{"compound": "Nb2O2F3", "space_group": "C2/c", "system": "(100) surface, ending in half a plane of F over F and Nb, from the bulk band edges", "method": "r2SCAN meta-GGA", "E_vac − E_VBM [eV]": 5.6}